First-principles data

RhNiP [P4/nmm]
functional: r2SCAN
c33: 450.6 GPa
c44: 85.94 GPa
Voigt-Reuss-Hill Poisson ratio ν_VRH: 0.334
longitudinal sound velocity vl (polycrystalline): 6.301 km s⁻¹
polycrystalline transverse sound velocity: 3.148 km s⁻¹
Debye characteristic temperature from elastic data: 461.2 K

Zn2SeO [P-4m2]
functional: HISS
c33: 108.3 GPa
c44: 44.35 GPa
Voigt-Reuss-Hill Poisson ratio ν_VRH: 0.333
longitudinal sound velocity vl (polycrystalline): 5.124 km s⁻¹
polycrystalline transverse sound velocity: 2.563 km s⁻¹
Debye characteristic temperature from elastic data: 337.4 K

LaSb2O4Cl [P4/mmm]
functional: PBEsol
c33: 100.7 GPa
c44: 13.72 GPa
Voigt-Reuss-Hill Poisson ratio ν_VRH: 0.314
longitudinal sound velocity vl (polycrystalline): 4.475 km s⁻¹
polycrystalline transverse sound velocity: 2.332 km s⁻¹
Debye characteristic temperature from elastic data: 307.0 K

KLaO2 [P6_3/mmc], under 10 GPa
functional: PBEsol+D3(BJ)
c33: 149.4 GPa
c44: 45.19 GPa
Voigt-Reuss-Hill Poisson ratio ν_VRH: 0.319
longitudinal sound velocity vl (polycrystalline): 5.933 km s⁻¹
polycrystalline transverse sound velocity: 3.059 km s⁻¹
Debye characteristic temperature from elastic data: 405.7 K